PBE+D4 gives a slab cut parallel to the (10-10) plane of ZnO (approximately 8 Å thick) an electron affinity of 4.89 eV.

GGA-PBE predicts that a slab cut parallel to the (10-10) plane of NbN (thickness ≈ 8 Å, Ta substituted for the outermost Nb) has a mean distance to the nearest neighbour of 2.149 Å, a height between the outermost atoms of 6.431 Å and a distance from a replaced site to the nearest atom of the rest of the film of 2.117 Å.

HSE06@PBE predicts that the (11-20) face of Li2TaSbO6 (R-3, #148) (7.8 Å thick) has a calculated smallest direct gap of 3.821 eV.

r²SCAN predicts that YSc6N7 (R-3m) has an energy of formation of -2.16 eV per atom.